{"compound": "Ta3Ge2Si4", "space_group": "C222", "method": "PBE", "enthalpy of formation [eV/atom]": -0.4}
{"compound": "Mg-Pb compound MgPb", "space_group": "Pmma", "system": "(100) surface plane, 16.0 Å film", "method": "PBE+D3(BJ)", "remark": "doubtful: it includes the strain energy of another functional's geometry", "E_surf [J m⁻²]": 0.6}